Crystal	Case	Method	Remark	Result
(2×2)-O/Ru(0001) (0.25 ML, hcp hollow)	C atom (in C8H10O2Ru; bonded to 3 H and C; one of 2 alike) of the adsorbed product of the step Ru(dmbd)(CO)3 → Ru(dmbd)(CO)2* + CO* (dmbd = 2,3-dimethylbutadiene), surface coverage 0.99 nm⁻²	PBEsol ΔSCF on r2SCAN+rVV10 geometries	its lab check passed, but had no case like this; the product may have lower forms	C 1s core-electron binding energy (CEBE) from EF on a scale anchored to one measured line 284.41 eV
amorphous SiO2 bearing 4.1 OH groups per square nanometer	C atom (in C11H24HfN3; bonded to H, 2 C and Hf; one of 5 alike) of reacted HfCp(NMe2)3 (turned into C11H24HfN3 (with H from the slab, on O)), surface coverage 0.69 nm⁻²	HSE06 ΔSCF on r2SCAN+rVV10 geometries	its lab check passed, but had no case like this; one small patch, and a learned potential made the glass; the surface is metastable, as it has a lower form; other products may be lower	C 1s core-electron binding energy (CEBE) from the adsorbate-free substrate's vacuum level on a scale anchored to one measured line 290.28 eV
clean (110) surface of molybdenum	C atom (bonded to 2 C and F, and to 2 Mo of the surface) of intact adsorbed hexafluorobutadiene, surface coverage 0.89 nm⁻²	r2SCAN ΔSCF on r2SCAN+rVV10 geometries	its lab check passed, but had no case like this; at best metastable, as a reacted form is lower	C 1s core-electron binding energy (CEBE) from EF on a scale anchored to one measured line 285.88 eV
hydroxylated m-HfO2(-111) with terminal and bridging OH coverages of 2.3 and 2.3 nm⁻²	C atom (bonded to 3 H and C; one of 4 alike) of intact adsorbed SiH3(NiPr2), surface coverage 0.76 nm⁻²	PBEsol ΔSCF on r2SCAN+rVV10 geometries	its lab check passed, but had no case like this	C 1s core-electron binding energy (CEBE) from the adsorbate-free substrate's vacuum level on a scale anchored to one measured line 289.54 eV